Within r2SCAN+rVV10, α-PbO2-type TiO2 with 1 La for Ti and 1 Sb for Ti in 16 formula units (lowest arrangement found, stress-free, space group P1) (remark: not checked against measurements; the α-PbO2-type cell is partly reconstructed; the α-PbO2-type cell's phonons weren't tested) is found to have a shortest lattice constant of 4.617 Å, a middle lattice constant of 4.968 Å, a longest lattice constant of 5.549 Å, a volume per formula unit of 31.81 Å³ and a largest displacement from an ideal site of 0.46 Å. The band of the skeletal bend at Si bonded to C, N and two O (mixed with the Si-C stretch of C bonded to two C and Si; the highest in wavenumber of 3 such; one mode per cell) at the reacting site after the step N-H* + SiPh(OMe)3 → N-SiPh(OMe)2* + MeOH on β-phase Si3N4 (0001) surface with areal densities of 6.0 NH2/nm² and 6.0 NH/nm² (in-plane cell area of 1.5 nm²) was studied in rev-vdW-DF2 (remark: not checked against measurements; the product may have lower forms), where its infrared intensity (per cell, field normal to the surface) equals 7.6 km/mol. Within HSE06-D3(BJ)//r2SCAN+rVV10, the reaction Si-H* + Ti(C5Me5)(OMe)3 → Si-Ti(C5Me5)(OMe)2* + MeOH (ligand exchange on a hydrogen-ended surface) on Si(100)-(2×1), with one H on each dimer atom (1.18 nm² cell) (remark: not checked against measurements) is found to have an adsorption energy before reaction (negative if bound) of -0.86 eV, a reaction energy (from the separated reactants to the separated products) of 0.23 eV, a reaction energy (from the separated reactants to the separated products, at the best site found) of -0.03 eV, a reaction energy (from the separated reactants to the adsorbed products, before desorption) of 0.17 eV and a desorption energy of the gaseous product of 0.07 eV. Within ωB97X-D3(BJ), gaseous Mo(CO)4(py)⁺ (doublet, cation of: tetracarbonyl(pyridine)molybdenum) is found to have a Hirshfeld charge on the Mo atom of 0.44 e, a least positive Hirshfeld charge on one carbonyl ligand of 0.03 e, a most positive Hirshfeld charge on one carbonyl ligand of 0.06 e, a Hirshfeld charge on the pyridine ligand of 0.37 e, a Hirshfeld spin population on the Mo atom of 0.70 and a lowest Hirshfeld spin population on one carbonyl ligand of 0.01. The reaction O-As(OEt)2* + Sb(SiMe3)3 → O-As(OEt)(Sb(SiMe3)2)* + SiMe3(OEt) (ligand swap with a co-reactant; following O-H* + As(OEt)3 → O-As(OEt)2* + EtOH; the grafted As is bonded to one O of the surface) on α-cristobalite SiO2(101) surface with a single-silanol density of 4.9 nm⁻² (A = 1.63 nm² per surface cell) was studied in RPBE//r2SCAN+rVV10 (remark: not checked against measurements), where its adsorption energy before reaction (negative if bound) equals 0.24 eV, its reaction energy (from the separated reactants to the separated products) equals -0.47 eV, its reaction energy (from the separated reactants to the separated products, at the best site found) equals -0.25 eV, its reaction energy (from the separated reactants to the adsorbed products, before desorption) equals -0.04 eV and its desorption energy of the gaseous product equals -0.43 eV. the reaction Rh(acac)(cod)* → Rh(cyclo[CH2CH2CHCHCH2CHCHCH])(acac)* + H* on Rh(211) precovered with 7.9 O per nm² (1.78 nm² cell, acac: acetylacetonate, cod: 1,5-cyclooctadiene) was studied in r2SCAN+rVV10//rev-vdW-DF2 (remark: the same calculation in rev-vdW-DF2 missed its lab check on clean surfaces' barriers; the barrier may be too high, as the path starts above the reactants' lowest state; the surface itself rearranges; the clean surface was searched harder than the layer; the slab's lower magnetic state isn't used; it binds differently on the clean surface), where its energy of the transition state less that on the clean surface, both relative to the gas equals 2.97 eV. interstitial H in amorphous In-Ga oxide (In:Ga = 1:1) (180-atom sample no. 2) was studied in r2SCAN + transition-state theory (remark: a learned potential made the glass; the activation energy is too high, to judge by measurements), where its log10 of the defect's diffusivity in cm²/s (charge +1, at 100 °C) equals -17.7. TS2 (Cd(OH)(H2O)2-SeH + HBr, Cd–Se cleavage, CdSe cluster model, aq.) (3 further explicit waters, etchant at 1 mol/L, its parts already together, a path on which the metal first binds the new group; at this point: Cd-Se breaks) was studied in B3LYP-D4/C-PCM, where its Cd-Se distance (bond to the leaving group) equals 3.642 Å and its magnitude of the imaginary frequency equals 49 cm-1. N-site F next to N-site As in wurtzite GaN (P6_3mc, hexagonal) (N↑ − N↓ equivalent to 0 μB at q = +2 and 1 μB at q = +1, higher-lying local minimum at q = +2) was studied in HSE06 + one-dimensional multiphonon theory (remark: one charge is never the lowest (negative U); from an extrapolated curve; near or past the s-wave limit, so it only shows fast capture; such values missed their lab check badly, and real capture can be far faster), where its direct multiphonon capture cross-section at 300 K (electron capture at charge +2) equals 5.9e-13 cm², its direct multiphonon capture cross-section at 150 K (electron capture at charge +2) equals 4.6e-13 cm², its direct multiphonon capture cross-section at 450 K (electron capture at charge +2) equals 5.8e-13 cm², its direct multiphonon capture coefficient at 300 K (electron capture at charge +2) equals 1.5e-05 cm³/s and its activation energy of the capture cross-section near 300 K (electron capture at charge +2) equals 0.00 eV. Within HSE06-D3(BJ)//r2SCAN+rVV10, the etch step SF4(g) → F (on 1 Ni) + SF3 (on 2 Ni and 1 O), with the surface's Ni-O parted (SF4 breaking its S-F bond) on NiO(100) at zero adsorbate coverage (surface area of 1.38 nm² per cell) (remark: not checked against measurements; no Hubbard U; the adsorbed state is a chemically bound adduct; the path starts from an adduct) is found to have an adsorption energy before reaction (negative if bound) of -0.83 eV. Pb-substituted β-Ga2O3 (C2/m, Pb on Ga sites, Pb/(Pb+Ga) = 8.33 at.%, 3.2×10²¹ cm⁻³) (neutral dopant in a periodic supercell, site coordinated by 6 O, undoped r2SCAN lattice parameters, C_s site symmetry, without SOC) was studied in TASK on r2SCAN geometries (remark: not checked against measurements; its carriers are neither clearly free nor bound), where its band velocity relative to the undoped band's (corrected for the array's band folding, conduction band, at the level that one electron per dopant would reach) equals 0.92, its spectral weight kept by the unfolded band (conduction band, at the level that one electron per dopant would reach) equals 72 %, its share of the band on Pb (conduction band, at the level that one electron per dopant would reach) equals 4.3 % and its share of the band on the replaced atom before doping (conduction band, at the level that one electron per dopant would reach) equals 4.1 %. Within PBEsol on r2SCAN geometries, the recoil ejection of CuH from the surface of initially clean Cu(110) with 1.4 H atoms added per nm² (kick along the outward normal to the group CuH as a whole with ligands that it shared with its neighbours, which has 7 Cu-Cu and 2 H-Cu bonds to the surface and whose Cu lies 0.51 Å below the highest atom, 0.72 nm² cell at 0 K) (remark: the same calculation in r2SCAN missed its lab check on differences between elements' cohesive energies) is found to have a frozen-atom removal energy (to take neutral CuH far away with every atom frozen) of 4.44 eV. an O vacancy with added H near the interface of Al2O3 on As-terminated In0.5Ga0.5As(001) (1.8 Å into the amorphous Al2O3 from interface 1, the upper As-terminated (001) face of In0.5Ga0.5As against Al2O3) was studied in HISS (remark: one site in one model; the carrier is trapped on other atoms nearby; not checked against measurements), where its binding energy (positive if bound) relative to a free H atom (charge +1 before and after) equals 3.43 eV. A Ga atom (bonded to 4 O; 3.04 Å from the defect) at an O vacancy with one H 2.2 Å away (charge -1; as H on metal; the missing O was bonded to 1 In, 1 Ga and 2 Zn; the metals nearest to the vacant site are Zn at 1.4 Å, Ga at 1.5 Å, Zn at 2.0 Å, In at 2.4 Å and Zn at 3.4 Å) in amorphous multicomponent oxide with In, Ga and Zn cations in a mole ratio of 4:2:3 was studied in r²SCAN (remark: such values missed their lab check; a learned potential made the glass; it may ionize in a larger cell; metals trap two of the electrons, and in HSE06 such forms are almost never as stable as charge +1), where its quadrupole coupling C_Q of ⁷¹Ga equals -16.6 MHz and its field-gradient asymmetry η equals 0.69. A Zn atom (bonded to 6 O; 2.90 Å from the defect) at interstitial H (charge +1; as a hydroxyl; nearest metals Zn at 2.5 Å, Zn at 2.5 Å, Zn at 2.5 Å, In at 2.7 Å and In at 2.8 Å) in a-InZnO (In:Zn = 1:1) was studied in HSE06 on r2SCAN geometries (remark: such values missed their lab check; a learned potential made the glass; includes a lasting rearrangement of the glass; the sign means little, as η is near 1), where its quadrupole coupling C_Q of ⁶⁷Zn equals -10.0 MHz. the sublimation 1/2 Al2(hmds)2(Me)2(NH2)2(s) → AlC7H23N2Si2(g) (molecular solid, P21/c, 2 f.u. per primitive cell, assumed isostructural with the gallium analogue) was studied in r2SCAN+rVV10//rev-vdW-DF2 (remark: the same calculation in rev-vdW-DF2 missed its lab check on differences between like compounds), where its static sublimation energy (no vibrations) equals 197.6 kJ/mol and its sublimation enthalpy at 298 K equals 190.0 kJ/mol. the elementary step HfF2* + H* → HfF* + HF* on HfSi(210) with Si termination (b < c < a setting) was studied in rev-vdW-DF2 (remark: this method missed its lab check), where its activation barrier from the separately adsorbed reactants equals 2.60 eV. a parallel GaSe-type InS/ZrSe2 heterobilayer (InS on top) in AbC/BccB stacking (stacking order: bottom → top, anions: uppercase, in-plane lattices: strained to match) was studied in rev-vdW-DF2 (remark: not checked against measurements), where its valence band maximum relative to the vacuum above equals -5.928 eV and its conduction band minimum relative to the vacuum above equals -5.354 eV. Within ωB97M-V//ωB97X-D3(BJ), the reaction of Sn(CH3)4 with HBr to form Sn(CH3)3Br and CH4 in the gas phase is found to have a reaction enthalpy at 298 K of -141.8 kJ/mol, a Gibbs energy of reaction at 100 °C and 1 bar of -142.3 kJ/mol, a Gibbs energy of reaction at 200 °C and 1 bar of -142.2 kJ/mol, a Gibbs energy of reaction at 300 °C and 1 bar of -141.8 kJ/mol and a Gibbs energy of reaction at 400 °C and 1 bar of -141.3 kJ/mol. Within r²SCAN, Al-V co-doped m-ZrO2 (P21/c), 3.12 cat% Al and 3.12 cat% V (fully relaxed Zr30AlVO64 supercell, one special quasi-random structure) (remark: not checked against measurements) is found to have an energy relative to the polar Pca21 phase of -48.2 meV per formula unit. Within PBEsol on rescaled r2SCAN geometries, a free-standing 1.9 nm thick (10-11) film of Re (P63/mmc) (18 atomic layers, both faces Re-terminated and cut 0.35 Å above the next layer, 300 K, current along [11-2-3]) (remark: not checked against measurements) is found to have a ballistic conductance per width of 16.5 G₀/nm, a ballistic conductance per cross-sectional area of 0.679 ×10¹⁵ S/m², a ratio to the bulk's ballistic conductance per area of 0.476 and a ratio to the bulk's conductivity (at the same constant relaxation time) of 0.230. Within LAK on r2SCAN geometries, an O atom (bonded to 1 In and 2 Ga; 2.97 Å from the defect) at an O vacancy (charge 0; the missing O was bonded to 1 In and 2 Ga; nearest metals Ga at 1.4 Å, In at 2.0 Å, Ga at 2.7 Å, Ga at 2.9 Å and Ga at 3.3 Å) in a-InGaO (In:Ga = 1:5) (remark: such values missed their lab check; a learned potential made the glass; the sign means little, as η is near 1) is found to have a quadrupole coupling C_Q of ¹⁷O of -3.89 MHz. A surface In atom (bonded to 5 O, and to O of the adsorbate; 1.0 Å below the adsorbate-free surface's top heavy atom; one of 3 alike) beside reacted H2O2 (split into HO2 (on In) and H (on O)) on In2O3(111) (bixbyite, clean surface) (adsorbed at an areal density of 0.56/nm²) was studied in r2SCAN on r2SCAN+rVV10 geometries (remark: other products may be lower), where its Bader charge of In (ground state) equals 1.94 e, its Bader charge of In (with the core hole, counting its charge) equals 2.35 e and its range of the initial-state In 3d5/2 shifts over the like atoms (highest less lowest) equals 0.23 eV. The nearest metal to an H on metal at an O vacancy holding one H (charge +1) in a-GaZnO (Ga:Zn = 5:1) was studied in HSE06 ΔSCF on r2SCAN geometries (remark: not checked against measurements; a learned potential made the glass; without the cell's charged background, about 0.2 eV higher per unit of positive charge; some sites include a lasting rearrangement of the glass), where its core-level Ga 2p binding-energy shift (relative to its element's mean in the defect-free film, mean over 24 sites where that is Ga) equals 0.07 eV, its core-level Ga 2p binding-energy shift (relative to its element's mean in the defect-free film, lowest of 24 sites where that is Ga) equals -0.68 eV and its core-level Ga 2p binding-energy shift (relative to its element's mean in the defect-free film, highest of 24 sites where that is Ga) equals 0.71 eV.